Simulation summary

Q: What does LDA give for a neutral vacant Zn site (site 2 of 2) in AlZn3Ag12 [P4/mmm] (32-atom cell, chemical potentials of the pure elements) (remark: doubtful: it includes the strain energy of another functional's geometry)?
A: The formation energy is 1.1 eV.

Task: estimate the optB86b-vdW result for the (110) face of ZnIr2Hf [Fm-3m] (slab thickness = 4.4 Å) (remark: doubtful).
Answer: density of states within about 0.2 eV of the Fermi level 0.549 states/eV per atom

Task: estimate the HSE06 result for the (101) face of Pt4Sc5Mg [P4/mmm] (slab thickness = 9.8 Å) (remark: doubtful: it includes the strain energy of another functional's geometry).
Answer: surface energy 1.6 J/m²

Task: estimate the r²SCAN result for the (101) surface of CsRh2As2 [I4/mmm] (3.8 Å film).
Answer: mean distance to the nearest neighbour 2.652 Å, distance between the film's outermost nuclei 2.865 Å and shortest distance between two atoms 2.326 Å

Task: estimate the PBEsol result for Fe substituting for Cu in Cu2Au3 [I4/mmm] (1 out of 10).
Answer: density of states within about 0.4 eV of the Fermi level 0.399 states/eV per atom, spin polarisation near the Fermi level -31.67 %, net spin moment of the cell 3.052 μB and largest spin moment on one atom 3.010 μB

Q: What does optB88-vdW give for a (110) film of Ir4Mg (roughly 13 Å in thickness, a {210} face of the cubic parent, outermost iridium substituted with ruthenium)?
A: The work function is 4.6 eV.

Q: What does MACE-MPA-0 (machine-learned potential) give for the (010) face of Al3Fe3Mn2 [Immm] (slab thickness = 7.9 Å)?
A: The surface energy is 1.9 J/m².

Task: estimate the EAM (force field) result for Pd5Fe3 [P4/mmm].
Answer: bulk modulus 182 GPa

Q: What does optB88-vdW give for zirconium monosulfide [P4/nmm]?
A: The density of states within about 0.4 eV of the Fermi level is 0.625 states/eV per atom.

Q: What does PBEsol give for the (0001) face of indium(I) selenide [P63/mmc] (slab thickness = 22.5 Å)?
A: The work function is 3.6 eV.

Task: estimate the MS0 result for the (100) face of CuFrO [Cmcm] (slab thickness = 6.1 Å).
Answer: electron affinity 1.0 eV

Q: What does HSE12 give for the (110) face of Tl5LaTe4 [C2/m] (slab thickness = 8.9 Å)?
A: The ionization energy is 4.8 eV.

Q: What does r2SCAN+rVV10 give for the (0001) face of CoSr3C3N3 [P63/m] (slab thickness = 8.0 Å)?
A: The ionization energy is 2.1 eV.

Q: What does r²SCAN give for a neutral vacant Hf site (site 3 of 3) in W3Hf3C4Si2 [P3m1] (48-atom cell, chemical potentials of the pure elements) (remark: doubtful: the cells may differ in a second way, such as a distortion that only some of them made, so their differences needn't come from the stated change)?
A: The formation energy is 6.1 eV.

Q: What does r²SCAN give for a neutral Mg vacancy in KNaMg2Bi2 [P4mm] (24-atom cell) (remark: doubtful: the moment doesn't fit the electron count, so bands are partly filled on this k-mesh)?
A: The net spin moment of the cell is 0.667 μB and the largest spin moment on one atom is 0.151 μB.

Q: What does DD-RSH-CAM give for a neutral F interstitial in GaAl4N5 [Cm] (50-atom cell) (remark: doubtful)?
A: The net spin moment of the cell is 1 μB.